r²SCAN gives Rh2VSn (I4/mmm) a field gradient Vzz (Rh) of 3.19 ×10²¹ V/m², a field gradient's asymmetry (Rh) of 0.03, a field gradient Vzz (V) of -0.52 ×10²¹ V/m², a field gradient's asymmetry (V) of 0.00, a quadrupole coupling size (V) of 0.652 MHz and a highest NQR line (V) of 0.140 MHz.

r²SCAN predicts that Sr2Rh2As2N (C2/m) has a field gradient Vzz (As) of -3.02 ×10²¹ V/m², a field gradient's asymmetry (As) of 0.43, a quadrupole coupling size (As) of 22.7 MHz, a highest NQR line (As) of 11.7 MHz, a field gradient Vzz (N) of 2.63 ×10²¹ V/m² and a field gradient's asymmetry (N) of 0.80.

r²SCAN+rVV10 gives BaYAlTe4 (P21/m) a field gradient Vzz (Al) of 0.48 ×10²¹ V/m², a field gradient's asymmetry (Al) of 0.29, a quadrupole coupling size (Al) of 1.71 MHz and a highest NQR line (Al) of 0.504 MHz.

r²SCAN predicts that Li₂TcF₆ (P3̄1m, No. 162) has a field gradient Vzz (Li) of -0.042 ×10²¹ V/m², a field gradient's asymmetry (Li) of 0.00, a quadrupole coupling size (Li) of 0.041 MHz, a highest NQR line (Li) of 0.021 MHz, a field gradient Vzz (Tc) of -0.66 ×10²¹ V/m² and a field gradient's asymmetry (Tc) of 0.00.